Computed values

With r2SCAN on r2SCAN+rVV10 geometries, we obtain for a surface Hf atom (bonded to 6 O, and to C of the adsorbate; 0.8 Å below the adsorbate-free surface's top heavy atom) beside reacted AlMe3 (split into C2H6Al (on Hf and O) and CH3 (on Hf)) on bare monoclinic HfO2(001) (coverage 0.95 per nm²) (remark: the surface is metastable, as it has a lower form; other products may be lower) a Hf Bader charge (ground state) of 2.58 e and a final-state partial charge on Hf from Bader analysis, including the charge of the core hole of 2.67 e.
With r2SCAN on r2SCAN+rVV10 geometries, we obtain for a Hf atom (bonded to 4 Cl, and to F of the surface) of intact adsorbed HfCl4 on amorphous SiO2 surface at a coverage of 4.1 F atoms per nm² (coverage 0.69 × 10¹⁴ cm⁻²) (remark: one small patch, and a learned potential made the glass; the surface is metastable, as it has a lower form) a Hf Bader charge (ground state) of 2.34 e, a final-state partial charge on Hf from Bader analysis, including the charge of the core hole of 2.34 e and a Bader electrons gained by the adsorbate upon core-hole creation (overestimates the charge transfer) of 0.06.